Crystal & System & Theory & Smallest-magnitude principal value of the ¹⁴N hyperfine tensor [MHz] & ¹⁴N A-tensor eigenvalue of intermediate magnitude [MHz] & A(¹⁴N) principal value (largest in magnitude) [MHz] & Core-polarization correction to the ¹⁴N Fermi-contact hyperfine coupling [MHz] \\
\hline
c-BN & Mg substituting for B complexed with Mg substituting for B, charge -1, spin 1/2, about C2v symmetry, nucleus: N with 4 B at 1.55 to 1.57 Å, 5.15 Å from the atom with the most spin, mean of 2 alike & HSE06 hybrid DFT & 0.63 & 0.66 & 3.00 & -0.72 \\